When N on O's site next to interstitial H in rutile SnO2 (P42/mnm) (charge 0, Cs symmetry, local vibrational mode: the 4th highest of 4, in a phonon gap) is calculated with r2SCAN (remark: its lab check passed, but had no case like this), the ν_harm is 417 cm-1, the harmonic frequency with the defect's H replaced by D is 409 cm-1 and the harmonic vibrational frequency with the defect's ¹⁴N replaced by ¹⁵N is 409 cm-1.
When Cu dopant on the Si sublattice at the C core of the 90° Shockley partial on the basal plane in SiC (silicon carbide) (P6_3mc) (4H polytype, Burgers vector 1/3⟨1-100⟩, line along ⟨11-20⟩, glide plane (0001), core structure: glide set, with the single-period reconstruction, one defect per 12.3 Å of line) is calculated with r2SCAN, the nearest-neighbor distance of Cu at the dislocation core, charge state 0 is 1.93 angstrom, the q_Löwdin(Cu) at the dislocation core, defect charge q = 0 is 1.01 e, the local magnetic moment of Cu at the dislocation core, charge state 0 (Hirshfeld partitioning) is 0.06 Bohr magnetons, the distance of the lowest-energy site from the dislocation core centre, charge state 0 is 2.1 angstrom and the percentage excess in Voronoi volume, in the pristine core, at its preferred site in charge state 0 is 2.1 %.
We ran optB86b-vdW on a bilayer of α-In2Se3-type In2Te3 (fourfold side up) on α-In2Se3-type In2Te3 (fourfold side down) in AbBcA AcBbA stacking (site letters run upward through the stack, cations lowercase and anions uppercase) (remark: not checked against measurements; a layer's own planes slip at some shifts, so it may keep its form only by symmetry; a layer's own planes begin to slip between the stable stackings; sensitive to the choice of valence shells) and found that its E_tot − E_tot(AbBcA BaCcB stacking) is 149.96 meV per unit cell.
When a Pb-for-Al substitution (Pb_{Al}) in α-alumina (R-3c) (charge 0, spin 1/2, about C3 symmetry, nucleus: Pb with 6 O at 2.10 to 2.33 Å, part of the defect and with the most spin) is calculated with DD-PBE0 on HSE06 geometries, the Voronoi spin population of the atom is 0.348 electrons.
We ran ωB97X-D3(BJ) on the protonolysis reaction Sn(OH)3Cl(g) + H2O(g) → Sn(OH)4(g) + HCl(g) and found that its 298 K reaction entropy at 1 bar is -17.6 J/(mol K) and its zero-point energy correction to the reaction enthalpy is -6.1 kJ/mol.
We ran r²SCAN+rVV10 on a short-circuited metal-insulator-metal stack (metal: Pt(111), insulator: wurtzite AlN(0001)) (8 cation planes thick, fcc Pt strained to fit the film, single domain, with 1/3 F added for each outermost cation at its top interface, polarized toward the top interface) (remark: not checked against measurements; an electrode reconstructed) and found that its film-center-to-bulk ratio of out-of-plane polarization is 99 %.
We ran r²SCAN+rVV10 on MoCl5 on bare, buckled-dimer Si0.5Ge0.5(100) with p(2×2) periodicity (molecular adsorption, coverage 0.82 nm⁻²) (remark: the gap nearly closes, so it's sensitive to the cell and method; one random arrangement of the alloy; at best metastable, as a reacted form is lower in r2SCAN+rVV10) and found that its net Bader charge of the adsorbate is -1.49 e, its adsorption-induced vacuum level shift is 1.08 eV and its size of the Hirshfeld-partitioned spin moment on the adsorbed species is 1.28 Bohr magnetons.
We ran rev-vdW-DF2 on the reaction CH2NH2* → CHNH2* + H* on Pt(111) (remark: this method missed its lab check) and found that its activation energy from the adsorbed reactant is 0.82 eV.
We ran r²SCAN+rVV10 on the band of the antisymmetric N-H stretch of weakly hydrogen-bonded NH2 bonded to Hf and Si (the higher in wavenumber of 2 such; one mode per cell) at the reacting site after the step N-HfCl2(NH2)* + NH3 → N-HfCl(NH2)2* + HCl (earlier: HfCl4 binds at N-H and loses Cl as HCl, then NH3 replaces the grafted group's Cl with NH2, releasing HCl) on (0001)-oriented β-Si3N4 with 6.0 NH2 and 6.0 NH surface species per nm² (in-plane cell area of 1.5 nm²) (remark: the product may have lower forms) and found that its average interatomic distance in the bonds that stretch is 1.011 angstrom, its Cartesian spring constant between the bonded atoms along the internuclear axis is 41.9 eV/Å² and its dHB(H···N) is 2.42 angstrom.
We ran rev-vdW-DF2 on the reaction Sc(Me-amd)3* → Sc(Me-amd)2* + Me-amd* on Al/Sc-terminated Al3Sc(111) precovered with 2.0 Me-amd per nm² (2.03 nm² cell, Me-amd: N,N'-dimethylacetamidinate) (remark: the layer rearranges into a higher form than its reference, and a lower one may exist) and found that its transition-state Sc–N bond length for the bond being broken is 3.60 angstrom, its transition-state imaginary-mode wavenumber with immobile slab atoms, sign dropped is 88 cm-1, its net Bader charge on the adsorbate in the activated complex is -0.69 e and its ZPVE correction to the forward barrier height is 0.06 eV.
When a Ga atom (bonded to 4 O; 2.60 Å from the defect) at interstitial H (charge -1; as H on metal; nearest metals Zn at 1.7 Å, Zn at 1.7 Å, Ga at 2.6 Å, Ga at 3.0 Å and Zn at 3.6 Å) in amorphous In-Ga-Zn oxide (In:Ga:Zn = 1:3:2) is calculated with r2SCAN (remark: not checked against measurements; a learned potential made the glass; usually not the lowest form at this charge; without the cell's charged background, about 0.2 eV higher per unit of positive charge; with the core hole its sign may differ), the Ga 1s XPS binding energy shift (initial-state approximation) referenced to the mean of all Ga sites in the defect-free film is -0.19 eV and the Ga 1s binding energy shift without final-state effects, relative to the same atom in the absence of the defect is -0.13 eV.
When the V_Ti–C complex in AlN2Ti (I4_1/amd) (C next to 1 N, one Al atom moved from its own site to a site of Ti, host N displaced off the lattice sites, including the vacancy's formation, C taken from CH4 with release of H2, removed Ti referred to the pure element) is calculated with r²SCAN+rVV10 on rescaled r²SCAN geometries (remark: not checked against measurements; a site further from the vacancy may bind it more), the dissolution energy neglecting zero-point vibrations is 8.32 eV and the heat of solution with the ZPE correction calculated in r2SCAN is 7.80 eV.